First-principles data

With PBEsol+SOC, we obtain for a dysprosium-on-lutetium substitution in M-fergusonite lutetium niobate (25% Dy-doped) a net spin moment of the cell of 4.908 μB, a largest spin moment on one atom of 4.761 μB and a largest orbital moment on one atom, in size of 2.096 μB. Calculations on a neutral iridium monovacancy in AlCoIrTi [P4mm] (32-atom supercell) with DFT (r2SCAN) yield a largest shift of a host atom of 0.127 Å. With r2SCAN+D3(BJ), we obtain for the (110) surface of ScHfIrCu [F-43m] (6.8 Å film) a density of states within about 0.2 eV of the Fermi level of 0.593 states/eV per atom. With hybrid DFT (HSE06), we obtain for a phosphorus-on-tellurium substitution (site 3 of 6) in Zn$_{3}$Cd$_{4}$SeTe$_{6}$ [R3m] (on 1 of 18 sublattice sites) a computed gap between filled and empty levels of 0.000 eV. With rMS-RPBEl, we obtain for a neutral aluminum monovacancy in Al$_{3}$RhCa$_{2}$ [R$\bar{3}$m] (24-atom supercell) a density of states within about 0.4 eV of the Fermi level of 0.519 states/eV per atom. With r2SCAN+rVV10, we obtain for As substituting for O (next to 2 Ni and 1 W) in NiWO4 [P2/c] (1 in 16) (remark: not the ground state) a net spin moment of the cell of 7 μB and a largest spin moment on one atom of 1.695 μB. Calculations on a (11$\bar{2}$0)-oriented surface of CsClF$_{6}$ [R$\bar{3}$] (7.9-Å-thick slab) with DFT (LDA) yield an ionization energy of 8.36 eV. With DFT (r2SCAN), we obtain for a (100)-oriented surface of Rh$_{3}$W [I4/mmm] (5.7-Å-thick slab) a work function of 4.80 eV. Calculations on neutral gallium on the selenium site (site 2 of 3) in Ga$_{8}$TeSe$_{3}$S$_{4}$ [Pm] (32-atom host supercell, chemical potentials taken from the elemental phases) with optPBE-vdW (remark: doubtful: it includes the strain energy of another functional's geometry) yield a defect formation energy of 2.86 eV. Calculations on a zinc-on-gallium substitution in sodium hexafluorogallate [R$\bar{3}$] (on 1 of 4 sublattice sites) with DFT (r2SCAN) yield a net spin moment of the cell of 1 μB and a largest spin moment on one atom of 0.281 μB. With hybrid DFT (HSE06), we obtain for a neutral In interstitial in Mg14InBi [P-6m2] (48-atom cell) a density of states within about 0.4 eV of the Fermi level of 0.369 states/eV per atom. Calculations on BiHfMg [I4/mmm] with MACE-MPA-0 (machine-learned potential) yield a bulk modulus of 59 GPa. With r2SCAN+D3(BJ), we obtain for a (10$\bar{1}$0)-oriented surface of BiInO$_{2}$ [P6$_{3}$/mmc] (11.6-Å-thick slab) (remark: doubtful: it includes the strain energy of another functional's geometry) a surface energy of 0.85 J/m2. Calculations on Zn$_{3}$S$_{2}$Te [P6$_{3}$mc] with DFT (r2SCAN) yield a hole mass (harmonic mean over directions) of 0.333 m_e. With DFT (LDA), we obtain for a phosphorus-on-sulfur substitution (site 1 of 2) in Cd$_{7}$S$_{4}$Se$_{3}$ [R3] (on 1 of 8 sublattice sites) (remark: doubtful) a net spin moment of the cell of 0.000 μB and a largest spin moment on one atom of 0.000 μB. Calculations on SrLa2RuO6 [R-3] with DFT-PBEsol yield a largest spin moment on one atom of 1.233 μB.